gas-phase formation of HfH3(CH3O) and BH2OCH3 from HfH2(CH3O)2 and BH3 via ligand exchange by collision-limit rate theory on PBE0-D3(BJ)//ωB97X-D3(BJ) (remark: not checked against measurements; no saddle was found, and the real rate may be far lower; the pair may be trapped as a complex) -> log10 of an upper limit on the rate constant (cm³ molecule⁻¹ s⁻¹) at 100 °C in the high-pressure limit -16.2, log10 of an upper limit on the rate constant (cm³ molecule⁻¹ s⁻¹) at 200 °C in the high-pressure limit -14.7, log10 of an upper limit on the rate constant (cm³ molecule⁻¹ s⁻¹) at 300 °C in the high-pressure limit -13.7, log10 of an upper limit on the rate constant (cm³ molecule⁻¹ s⁻¹) at 400 °C in the high-pressure limit -13.0
reaction of NbH3F2 with H2 to form NbH4F and HF in the gas phase by collision-limit rate theory on PW6B95-D3(BJ)//ωB97X-D3(BJ) (remark: the same calculation in ωB97M-V missed its lab check on rates; no saddle was found, and the real rate may be far lower) -> log10 of an upper limit on the rate constant (cm³ molecule⁻¹ s⁻¹) at 100 °C in the high-pressure limit -38.4, log10 of an upper limit on the rate constant (cm³ molecule⁻¹ s⁻¹) at 200 °C in the high-pressure limit -31.8, log10 of an upper limit on the rate constant (cm³ molecule⁻¹ s⁻¹) at 300 °C in the high-pressure limit -27.5, log10 of an upper limit on the rate constant (cm³ molecule⁻¹ s⁻¹) at 400 °C in the high-pressure limit -24.5
reaction of Ga(CH3O)2F with CH3OH to form Ga(CH3O)3 and HF in the gas phase by collision-limit rate theory on r²SCAN-D4//ωB97X-D3(BJ) (remark: the same calculation in ωB97M-V missed its lab check on rates; no saddle was found, and the real rate may be far lower) -> log10 of an upper limit on the rate constant (cm³ molecule⁻¹ s⁻¹) at 100 °C in the high-pressure limit -14.5, log10 of an upper limit on the rate constant (cm³ molecule⁻¹ s⁻¹) at 200 °C in the high-pressure limit -13.6, log10 of an upper limit on the rate constant (cm³ molecule⁻¹ s⁻¹) at 300 °C in the high-pressure limit -13.0, log10 of an upper limit on the rate constant (cm³ molecule⁻¹ s⁻¹) at 400 °C in the high-pressure limit -12.5
the gas-phase protolysis In(CH3O)F2 + CH3OH → In(CH3O)2F + HF by collision-limit rate theory on CCSD(T)//ωB97X-D3(BJ) (remark: the same calculation in ωB97M-V missed its lab check on rates; no saddle was found, and the real rate may be far lower) -> log10 of an upper limit on the rate constant (cm³ molecule⁻¹ s⁻¹) at 100 °C in the high-pressure limit -13.4, log10 of an upper limit on the rate constant (cm³ molecule⁻¹ s⁻¹) at 200 °C in the high-pressure limit -12.8, log10 of an upper limit on the rate constant (cm³ molecule⁻¹ s⁻¹) at 300 °C in the high-pressure limit -12.4, log10 of an upper limit on the rate constant (cm³ molecule⁻¹ s⁻¹) at 400 °C in the high-pressure limit -12.2
gas-phase formation of RuH2(CO)3 and AlH2Cl from RuHCl(CO)3 and AlH3 via ligand exchange by collision theory for hard spheres 5 Å across (remark: not checked against measurements; no saddle was found, and the real rate may be far lower; the pair may be trapped as a complex) -> log10 of an upper limit on the rate constant (cm³ molecule⁻¹ s⁻¹) at 100 °C in the high-pressure limit -9.4, log10 of an upper limit on the rate constant (cm³ molecule⁻¹ s⁻¹) at 200 °C in the high-pressure limit -9.3, log10 of an upper limit on the rate constant (cm³ molecule⁻¹ s⁻¹) at 300 °C in the high-pressure limit -9.3, log10 of an upper limit on the rate constant (cm³ molecule⁻¹ s⁻¹) at 400 °C in the high-pressure limit -9.2
the gas-phase protolysis TiH(CH3)Cl2 + H2 → TiH2(CH3)Cl + HCl by collision-limit rate theory on ωB97M-V//ωB97X-D3(BJ) (remark: this method missed its lab check on rates; no saddle was found, and the real rate may be far lower) -> log10 of an upper limit on the rate constant (cm³ molecule⁻¹ s⁻¹) at 100 °C in the high-pressure limit -34.2, log10 of an upper limit on the rate constant (cm³ molecule⁻¹ s⁻¹) at 200 °C in the high-pressure limit -28.6, log10 of an upper limit on the rate constant (cm³ molecule⁻¹ s⁻¹) at 300 °C in the high-pressure limit -25.0, log10 of an upper limit on the rate constant (cm³ molecule⁻¹ s⁻¹) at 400 °C in the high-pressure limit -22.4
gas-phase protolysis Ni(acac)2 + CH3CH(CH3)OH → Ni(CH3CH(CH3)O)(acac) + Hacac, Hacac: acetylacetone (enol), acac: acetylacetonate by collision-limit rate theory on r²SCAN-D4//ωB97X-D3(BJ) (remark: the same calculation in ωB97M-V missed its lab check on rates; no saddle was found, and the real rate may be far lower; a ground state's spin is unsure) -> log10 of an upper limit on the rate constant (cm³ molecule⁻¹ s⁻¹) at 100 °C in the high-pressure limit -22.2, log10 of an upper limit on the rate constant (cm³ molecule⁻¹ s⁻¹) at 200 °C in the high-pressure limit -19.4, log10 of an upper limit on the rate constant (cm³ molecule⁻¹ s⁻¹) at 300 °C in the high-pressure limit -17.5, log10 of an upper limit on the rate constant (cm³ molecule⁻¹ s⁻¹) at 400 °C in the high-pressure limit -16.3
the gas-phase ligand exchange YCl3 + AlH(CH3)2 → YHCl2 + Al(CH3)2Cl by collision-limit rate theory on CCSD(T)//ωB97X-D3(BJ) (remark: not checked against measurements; no saddle was found, and the real rate may be far lower; the pair may be trapped as a complex) -> log10 of an upper limit on the rate constant (cm³ molecule⁻¹ s⁻¹) at 100 °C in the high-pressure limit -17.4, log10 of an upper limit on the rate constant (cm³ molecule⁻¹ s⁻¹) at 200 °C in the high-pressure limit -15.5, log10 of an upper limit on the rate constant (cm³ molecule⁻¹ s⁻¹) at 300 °C in the high-pressure limit -14.2, log10 of an upper limit on the rate constant (cm³ molecule⁻¹ s⁻¹) at 400 °C in the high-pressure limit -13.3
gas-phase formation of WOF3I and AlFI2 from WOF4 and AlI3 via ligand exchange by collision-limit rate theory on r²SCAN-D4//ωB97X-D3(BJ) (remark: not checked against measurements; no saddle was found, and the real rate may be far lower) -> log10 of an upper limit on the rate constant (cm³ molecule⁻¹ s⁻¹) at 100 °C in the high-pressure limit -9.9, log10 of an upper limit on the rate constant (cm³ molecule⁻¹ s⁻¹) at 200 °C in the high-pressure limit -9.8, log10 of an upper limit on the rate constant (cm³ molecule⁻¹ s⁻¹) at 300 °C in the high-pressure limit -9.7, log10 of an upper limit on the rate constant (cm³ molecule⁻¹ s⁻¹) at 400 °C in the high-pressure limit -9.7
gas-phase formation of ZrH2F2 and AlH2F from ZrHF3 and AlH3 via ligand exchange by collision-limit rate theory on PW6B95-D3(BJ)//ωB97X-D3(BJ) (remark: not checked against measurements; no saddle was found, and the real rate may be far lower; the pair may be trapped as a complex) -> log10 of an upper limit on the rate constant (cm³ molecule⁻¹ s⁻¹) at 100 °C in the high-pressure limit -14.9, log10 of an upper limit on the rate constant (cm³ molecule⁻¹ s⁻¹) at 200 °C in the high-pressure limit -13.5, log10 of an upper limit on the rate constant (cm³ molecule⁻¹ s⁻¹) at 300 °C in the high-pressure limit -12.6, log10 of an upper limit on the rate constant (cm³ molecule⁻¹ s⁻¹) at 400 °C in the high-pressure limit -12.0
reaction of NiClI with HI to form NiI2 and HCl in the gas phase by collision theory for hard spheres 5 Å across (remark: not checked against measurements; no saddle was found, and the real rate may be far lower) -> log10 of an upper limit on the rate constant (cm³ molecule⁻¹ s⁻¹) at 100 °C in the high-pressure limit -9.6, log10 of an upper limit on the rate constant (cm³ molecule⁻¹ s⁻¹) at 200 °C in the high-pressure limit -9.6, log10 of an upper limit on the rate constant (cm³ molecule⁻¹ s⁻¹) at 300 °C in the high-pressure limit -9.5, log10 of an upper limit on the rate constant (cm³ molecule⁻¹ s⁻¹) at 400 °C in the high-pressure limit -9.5
reaction of WH3(O)F with H2 to form WH4(O) and HF in the gas phase by collision-limit rate theory on r²SCAN-D4//ωB97X-D3(BJ) (remark: the same calculation in ωB97M-V missed its lab check on rates; no saddle was found, and the real rate may be far lower) -> log10 of an upper limit on the rate constant (cm³ molecule⁻¹ s⁻¹) at 100 °C in the high-pressure limit -35.9, log10 of an upper limit on the rate constant (cm³ molecule⁻¹ s⁻¹) at 200 °C in the high-pressure limit -30.0, log10 of an upper limit on the rate constant (cm³ molecule⁻¹ s⁻¹) at 300 °C in the high-pressure limit -26.1, log10 of an upper limit on the rate constant (cm³ molecule⁻¹ s⁻¹) at 400 °C in the high-pressure limit -23.4
reaction of CoCl2 with CH3OH to form Co(CH3O)Cl and HCl in the gas phase by collision-limit rate theory on CCSD(T)//ωB97X-D3(BJ) (remark: the same calculation in ωB97M-V missed its lab check on rates; no saddle was found, and the real rate may be far lower; a large T1 diagnostic) -> log10 of an upper limit on the rate constant (cm³ molecule⁻¹ s⁻¹) at 100 °C in the high-pressure limit -17.0, log10 of an upper limit on the rate constant (cm³ molecule⁻¹ s⁻¹) at 200 °C in the high-pressure limit -15.2, log10 of an upper limit on the rate constant (cm³ molecule⁻¹ s⁻¹) at 300 °C in the high-pressure limit -14.0, log10 of an upper limit on the rate constant (cm³ molecule⁻¹ s⁻¹) at 400 °C in the high-pressure limit -13.2
the gas-phase ligand exchange AlF3 + Ga(CH3)3 → Al(CH3)F2 + Ga(CH3)2F by collision-limit rate theory on CCSD(T)//ωB97X-D3(BJ) (remark: not checked against measurements; no saddle was found, and the real rate may be far lower; the pair may be trapped as a complex) -> log10 of an upper limit on the rate constant (cm³ molecule⁻¹ s⁻¹) at 100 °C in the high-pressure limit -14.6, log10 of an upper limit on the rate constant (cm³ molecule⁻¹ s⁻¹) at 200 °C in the high-pressure limit -13.2, log10 of an upper limit on the rate constant (cm³ molecule⁻¹ s⁻¹) at 300 °C in the high-pressure limit -12.3, log10 of an upper limit on the rate constant (cm³ molecule⁻¹ s⁻¹) at 400 °C in the high-pressure limit -11.7
gas-phase formation of Ga(CH3)3 and Al(CH3)2F from Ga(CH3)2F and Al(CH3)3 via ligand exchange by collision theory for hard spheres 5 Å across (remark: not checked against measurements; no saddle was found, and the real rate may be far lower) -> log10 of an upper limit on the rate constant (cm³ molecule⁻¹ s⁻¹) at 100 °C in the high-pressure limit -9.5, log10 of an upper limit on the rate constant (cm³ molecule⁻¹ s⁻¹) at 200 °C in the high-pressure limit -9.4, log10 of an upper limit on the rate constant (cm³ molecule⁻¹ s⁻¹) at 300 °C in the high-pressure limit -9.4, log10 of an upper limit on the rate constant (cm³ molecule⁻¹ s⁻¹) at 400 °C in the high-pressure limit -9.4
gas-phase insertion pathway from TaBr5 + GeH2 to Ta(GeH2Br)Br4 by collision theory for hard spheres 5 Å across (remark: not checked against measurements; no saddle was found, and the real rate may be far lower; may be far slower at low pressure) -> log10 of an upper limit on the rate constant (cm³ molecule⁻¹ s⁻¹) at 100 °C in the high-pressure limit -9.6, log10 of an upper limit on the rate constant (cm³ molecule⁻¹ s⁻¹) at 200 °C in the high-pressure limit -9.5, log10 of an upper limit on the rate constant (cm³ molecule⁻¹ s⁻¹) at 300 °C in the high-pressure limit -9.5, log10 of an upper limit on the rate constant (cm³ molecule⁻¹ s⁻¹) at 400 °C in the high-pressure limit -9.4
gas-phase reaction of CuI with HN(CH3)2 giving Cu(N(CH3)2) and HI by collision-limit rate theory on PBE0-D3(BJ)//ωB97X-D3(BJ) (remark: the same calculation in ωB97M-V missed its lab check on rates; no saddle was found, and the real rate may be far lower; the pair may be trapped as a complex) -> log10 of an upper limit on the rate constant (cm³ molecule⁻¹ s⁻¹) at 100 °C in the high-pressure limit -36.6, log10 of an upper limit on the rate constant (cm³ molecule⁻¹ s⁻¹) at 200 °C in the high-pressure limit -30.8, log10 of an upper limit on the rate constant (cm³ molecule⁻¹ s⁻¹) at 300 °C in the high-pressure limit -27.1, log10 of an upper limit on the rate constant (cm³ molecule⁻¹ s⁻¹) at 400 °C in the high-pressure limit -24.4
the gas-phase protolysis MoCl5 + CH3C(O)OH → Mo(CH3C(O)O)Cl4 + HCl by collision-limit rate theory on r²SCAN-D4//ωB97X-D3(BJ) (ωB97X-V for some structures) (remark: the same calculation in ωB97M-V missed its lab check on rates; no saddle was found, and the real rate may be far lower) -> log10 of an upper limit on the rate constant (cm³ molecule⁻¹ s⁻¹) at 100 °C in the high-pressure limit -9.5, log10 of an upper limit on the rate constant (cm³ molecule⁻¹ s⁻¹) at 200 °C in the high-pressure limit -9.5, log10 of an upper limit on the rate constant (cm³ molecule⁻¹ s⁻¹) at 300 °C in the high-pressure limit -9.4, log10 of an upper limit on the rate constant (cm³ molecule⁻¹ s⁻¹) at 400 °C in the high-pressure limit -9.4
reaction of HfF4 with CH3CH2OH to form Hf(CH3CH2O)F3 and HF in the gas phase by collision-limit rate theory on ωB97M-V//ωB97X-D3(BJ) (remark: this method missed its lab check on rates; no saddle was found, and the real rate may be far lower) -> log10 of an upper limit on the rate constant (cm³ molecule⁻¹ s⁻¹) at 100 °C in the high-pressure limit -13.2, log10 of an upper limit on the rate constant (cm³ molecule⁻¹ s⁻¹) at 200 °C in the high-pressure limit -12.4, log10 of an upper limit on the rate constant (cm³ molecule⁻¹ s⁻¹) at 300 °C in the high-pressure limit -11.9, log10 of an upper limit on the rate constant (cm³ molecule⁻¹ s⁻¹) at 400 °C in the high-pressure limit -11.5
oxidative addition reaction Co(CO)3 + HBr → CoHBr(CO)3 in the gas phase by collision theory for hard spheres 5 Å across (remark: not checked against measurements; no saddle was found, and the real rate may be far lower; may be far slower at low pressure) -> log10 of an upper limit on the rate constant (cm³ molecule⁻¹ s⁻¹) at 100 °C in the high-pressure limit -9.5, log10 of an upper limit on the rate constant (cm³ molecule⁻¹ s⁻¹) at 200 °C in the high-pressure limit -9.5, log10 of an upper limit on the rate constant (cm³ molecule⁻¹ s⁻¹) at 300 °C in the high-pressure limit -9.4, log10 of an upper limit on the rate constant (cm³ molecule⁻¹ s⁻¹) at 400 °C in the high-pressure limit -9.4
gas-phase formation of CuH and SiHCl2I from CuI and SiH2Cl2 via ligand exchange by collision-limit rate theory on PBE0-D3(BJ)//ωB97X-D3(BJ) (remark: not checked against measurements; no saddle was found, and the real rate may be far lower; a second search found a slower path, over a saddle) -> log10 of an upper limit on the rate constant (cm³ molecule⁻¹ s⁻¹) at 100 °C in the high-pressure limit -21.5, log10 of an upper limit on the rate constant (cm³ molecule⁻¹ s⁻¹) at 200 °C in the high-pressure limit -19.0, log10 of an upper limit on the rate constant (cm³ molecule⁻¹ s⁻¹) at 300 °C in the high-pressure limit -17.3, log10 of an upper limit on the rate constant (cm³ molecule⁻¹ s⁻¹) at 400 °C in the high-pressure limit -16.1
gas-phase formation of Ni(C2H5)Cl and Al(C2H5)2Cl from NiCl2 and Al(C2H5)3 via ligand exchange by collision theory for hard spheres 5 Å across (remark: not checked against measurements; no saddle was found, and the real rate may be far lower; needs a change of spin, so may be far slower; the pair may be trapped as a complex) -> triplet-channel upper bound on log₁₀[k_∞(100 °C)/(cm³ molecule⁻¹ s⁻¹)] -9.5, triplet-channel upper bound on log₁₀[k_∞(200 °C)/(cm³ molecule⁻¹ s⁻¹)] -9.5, triplet-channel upper bound on log₁₀[k_∞(300 °C)/(cm³ molecule⁻¹ s⁻¹)] -9.5, triplet-channel upper bound on log₁₀[k_∞(400 °C)/(cm³ molecule⁻¹ s⁻¹)] -9.4
reaction of Sc(OH)Br2 with H2O to form Sc(OH)2Br and HBr in the gas phase by collision-limit rate theory on PW6B95-D3(BJ)//ωB97X-D3(BJ) (remark: the same calculation in ωB97M-V missed its lab check on rates; no saddle was found, and the real rate may be far lower; the pair may be trapped as a complex) -> log10 of an upper limit on the rate constant (cm³ molecule⁻¹ s⁻¹) at 100 °C in the high-pressure limit -14.6, log10 of an upper limit on the rate constant (cm³ molecule⁻¹ s⁻¹) at 200 °C in the high-pressure limit -13.4, log10 of an upper limit on the rate constant (cm³ molecule⁻¹ s⁻¹) at 300 °C in the high-pressure limit -12.5, log10 of an upper limit on the rate constant (cm³ molecule⁻¹ s⁻¹) at 400 °C in the high-pressure limit -11.9
gas-phase protolysis Co(acac)2 + HN(CH3)2 → Co(N(CH3)2)(acac) + Hacac, Hacac: acetylacetone (enol), acac: acetylacetonate by collision-limit rate theory on PBE0-D3(BJ)//ωB97X-D3(BJ) (remark: the same calculation in ωB97M-V missed its lab check on rates; no saddle was found, and the real rate may be far lower) -> log10 of an upper limit on the rate constant (cm³ molecule⁻¹ s⁻¹) at 100 °C in the high-pressure limit -28.0, log10 of an upper limit on the rate constant (cm³ molecule⁻¹ s⁻¹) at 200 °C in the high-pressure limit -23.7, log10 of an upper limit on the rate constant (cm³ molecule⁻¹ s⁻¹) at 300 °C in the high-pressure limit -20.9, log10 of an upper limit on the rate constant (cm³ molecule⁻¹ s⁻¹) at 400 °C in the high-pressure limit -18.9
gas-phase formation of TaH3Br2 and BH2Br from TaH2Br3 and BH3 via ligand exchange by collision-limit rate theory on CCSD(T)//ωB97X-D3(BJ) (remark: not checked against measurements; no saddle was found, and the real rate may be far lower; the pair may be trapped as a complex) -> log10 of an upper limit on the rate constant (cm³ molecule⁻¹ s⁻¹) at 100 °C in the high-pressure limit -17.0, log10 of an upper limit on the rate constant (cm³ molecule⁻¹ s⁻¹) at 200 °C in the high-pressure limit -15.0, log10 of an upper limit on the rate constant (cm³ molecule⁻¹ s⁻¹) at 300 °C in the high-pressure limit -13.7, log10 of an upper limit on the rate constant (cm³ molecule⁻¹ s⁻¹) at 400 °C in the high-pressure limit -12.7
reaction of Al(NH2)Cl2 with NH3 to form Al(NH2)2Cl and HCl in the gas phase by collision-limit rate theory on CCSD(T)//ωB97X-D3(BJ) (remark: the same calculation in ωB97M-V missed its lab check on rates; no saddle was found, and the real rate may be far lower; the pair may be trapped as a complex) -> log10 of an upper limit on the rate constant (cm³ molecule⁻¹ s⁻¹) at 100 °C in the high-pressure limit -18.5, log10 of an upper limit on the rate constant (cm³ molecule⁻¹ s⁻¹) at 200 °C in the high-pressure limit -16.5, log10 of an upper limit on the rate constant (cm³ molecule⁻¹ s⁻¹) at 300 °C in the high-pressure limit -15.2, log10 of an upper limit on the rate constant (cm³ molecule⁻¹ s⁻¹) at 400 °C in the high-pressure limit -14.2
reaction of RuHCl(CO)3 with H2 to form RuH2(CO)3 and HCl in the gas phase by collision-limit rate theory on PW6B95-D3(BJ)//ωB97X-D3(BJ) (remark: the same calculation in ωB97M-V missed its lab check on rates; no saddle was found, and the real rate may be far lower) -> log10 of an upper limit on the rate constant (cm³ molecule⁻¹ s⁻¹) at 100 °C in the high-pressure limit -19.8, log10 of an upper limit on the rate constant (cm³ molecule⁻¹ s⁻¹) at 200 °C in the high-pressure limit -17.3, log10 of an upper limit on the rate constant (cm³ molecule⁻¹ s⁻¹) at 300 °C in the high-pressure limit -15.6, log10 of an upper limit on the rate constant (cm³ molecule⁻¹ s⁻¹) at 400 °C in the high-pressure limit -14.4
reaction of Sc(CH3O)Cl2 with CH3OH to form Sc(CH3O)2Cl and HCl in the gas phase by collision-limit rate theory on ωB97M-V//ωB97X-D3(BJ) (remark: this method missed its lab check on rates; no saddle was found, and the real rate may be far lower; the pair may be trapped as a complex) -> log10 of an upper limit on the rate constant (cm³ molecule⁻¹ s⁻¹) at 100 °C in the high-pressure limit -14.0, log10 of an upper limit on the rate constant (cm³ molecule⁻¹ s⁻¹) at 200 °C in the high-pressure limit -13.1, log10 of an upper limit on the rate constant (cm³ molecule⁻¹ s⁻¹) at 300 °C in the high-pressure limit -12.6, log10 of an upper limit on the rate constant (cm³ molecule⁻¹ s⁻¹) at 400 °C in the high-pressure limit -12.2